zinc-blende ZnS (space group F-43m) (-1% biaxial strain in the (111) plane) was studied in Stillinger-Weber (force field), where its E(ε) − E(0) equals 1.394 meV per atom and its average in-plane stress (tensile positive) equals -1.211 GPa.

Within MACE-MPA-0 (machine-learned potential), Ti5Ge3 (space group P63/mcm) (-2% biaxial strain in the (0001) plane) is found to have an E(ε) − E(0) of 14.22 meV per atom and an average in-plane stress (tensile positive) of -7.248 GPa.

Ge9Si (space group R3m) (+2.4% biaxial strain in the (0001) plane, other dimensions held) was studied in Tersoff (force field), where its E(ε) − E(0) equals 15.19 meV per atom and its average in-plane stress (tensile positive) equals 4.303 GPa.

WS2 (space group P63/mmc) (+2.4% biaxial strain in the (0001) plane) was studied in optB88-vdW, where its E(ε) − E(0) equals 18.44 meV per atom and its average in-plane stress (tensile positive) equals 6.424 GPa.

Within MACE-MPA-0 (machine-learned potential), Pb2ZrTiO6 (space group Pmm2) (+0.5% biaxial strain in the (001) plane) is found to have an E(ε) − E(0) of 0.155 meV per atom and an average in-plane stress (tensile positive) of 0.330 GPa.

Within PBE+D3(BJ), Hf2ZrSSe5 (space group P3m1) (-1.6% biaxial strain in the (0001) plane) is found to have an E(ε) − E(0) of 5.587 meV per atom and an average in-plane stress (tensile positive) of -2.305 GPa.

Fe3CoPdNi7 (space group Pmm2) (+1.5% biaxial strain in the (001) plane) was studied in PET-OMat-S (machine-learned potential), where its E(ε) − E(0) equals 3.078 meV per atom and its average in-plane stress (tensile positive) equals 2.845 GPa.

Within SevenNet-l3i5 (machine-learned potential), CrWN2 (space group P-3m1) (+1% uniaxial strain along [0001]) is found to have an E(ε) − E(0) of 2.766 meV per atom and a stress along the uniaxial loading direction (positive for tension) of 9.843 GPa.

Within GGA-PBEsol, an atomically thin sheet of GeTe (+0.5% biaxial strain in its plane) is found to have an E(ε) − E(0) of 0.319 meV per atom and a mean in-plane 2D stress (positive = tensile) of 0.329 N/m.

orthorhombic ZnGeN2 (space group Pna21) (-1% biaxial strain in the (001) plane) was studied in MACE-MPA-0 (machine-learned potential), where its E(ε) − E(0) equals 2.962 meV per atom and its average in-plane stress (tensile positive) equals -4.070 GPa.

TaWMo2 (space group P2/m) (+2% biaxial strain in the (001) plane) was studied in SevenNet-l3i5 (machine-learned potential), where its E(ε) − E(0) equals 12.54 meV per atom and its average in-plane stress (tensile positive) equals 5.980 GPa.

Ti4Al2CN (space group P-3m1) (-3.6% biaxial strain in the (10-10) plane, other dimensions held) was studied in GGA-PBEsol (remark: doubtful), where its E(ε) − E(0) equals 45.56 meV per atom.

Within GGA-PBEsol, Li2AgHF2 (space group P-3m1) (+3% biaxial strain in the (0001) plane, other dimensions held) is found to have an E(ε) − E(0) of 5.640 meV per atom and an average in-plane stress (tensile positive) of 3.494 GPa.

PbSiP2 (space group P3m1) (+1.6% biaxial strain in the (0001) plane) was studied in SevenNet-l3i5+D3(BJ) (machine-learned potential), where its E(ε) − E(0) equals 2.841 meV per atom and its average in-plane stress (tensile positive) equals 1.141 GPa.

HfTiO4 (space group I-4m2) (+1.5% biaxial strain in the (110) plane, other dimensions held) was studied in LDA, where its E(ε) − E(0) equals 6.659 meV per atom and its average in-plane stress (tensile positive) equals 6.045 GPa.

Within PET-MAD-S 1.6 (machine-learned potential), an atomically thin sheet of AuBr (+6% uniaxial strain in its plane, at right angles to a shortest lattice vector) (remark: doubtful: it relaxed to a cell whose proportions differ from the given one's by over 8%) is found to have an E(ε) − E(0) of 2.591 meV per atom and a uniaxial stress (tension positive) of 0.240 N/m.

kyanite (Al2SiO5) (+2% uniaxial strain along [001]) was studied in PET-MAD-S 1.6 (machine-learned potential), where its E(ε) − E(0) equals 3.346 meV per atom and its stress along the uniaxial loading direction (positive for tension) equals 5.888 GPa.

An atomically thin sheet of ZrSnTe4 (-2% biaxial strain in its plane) was studied in MACE-MPA-0 (machine-learned potential), where its E(ε) − E(0) equals 5.643 meV per atom and its mean in-plane 2D stress (positive = tensile) equals -0.923 N/m.

Within SevenNet-0 (machine-learned potential), TiMo2NiSi4 (space group Pm) (-3% uniaxial strain along [100], other dimensions held) (remark: doubtful: it relaxed to a cell whose proportions differ from the given one's by over 8%) is found to have an E(ε) − E(0) of 10.49 meV per atom and a stress along the uniaxial loading direction (positive for tension) of -8.470 GPa.

CoPt2NiSi4 (space group Pm) (+1.5% biaxial strain in the (001) plane) was studied in PET-OMat-S (machine-learned potential), where its E(ε) − E(0) equals 5.313 meV per atom and its average in-plane stress (tensile positive) equals 4.141 GPa.

Within MACE-MPA-0 (machine-learned potential), Ga3Sb2As (space group P3m1) (+0.75% biaxial strain in the (0001) plane) is found to have an E(ε) − E(0) of 1.056 meV per atom and an average in-plane stress (tensile positive) of 0.803 GPa.

Within LDA, Pb4Te3Se (space group Pm-3m) (+2% uniaxial strain along [110]) is found to have an E(ε) − E(0) of 1.988 meV per atom and a stress along the uniaxial loading direction (positive for tension) of 1.086 GPa.

Within SevenNet-0+D3(BJ) (machine-learned potential), BiSbS2I2 (space group Pmn21) (+0.5% uniaxial strain along [100]) is found to have an E(ε) − E(0) of 0.088 meV per atom and a stress along the uniaxial loading direction (positive for tension) of 0.194 GPa.

Within r²SCAN, CdZn3S2Se2 (space group R3m) (+2.4% biaxial strain in the (11-20) plane) is found to have an E(ε) − E(0) of 9.653 meV per atom and an average in-plane stress (tensile positive) of 2.819 GPa.